First-principles data

At the HSE06 level, V_O with added F near the a-SiO2/a-InGaZnO4 interface (at a depth of 0.1 Å in amorphous SiO2 from interface 2) (remark: one site in one model) shows a M_tot (spin) for charge state 0 of 1 μ_B, a F–Si bond length, the shortest bond of the F atom, in charge state 0 of 1.633 Å, an atomic charge of F in the intrinsic atomic orbital basis, charge state 0 of -0.53 e and a maximum Hirshfeld spin moment on a single atom (In), charge state 0 of 0.34 μ_B.